Calculated properties

Q: What does r²SCAN give for La2 O5 Se2 Ta2 (I4/mmm)?
A: The magnetic moment on the tantalum atom is 0.19 μ_B.